## Mo2Ir5Pt (Amm2)
DFT-HSE06 results
remark: doubtful: it includes the strain energy of another functional's geometry
energy of mixing from MoIr3 and MoPt3 in the P63/mmc structure: 43.55 meV/atom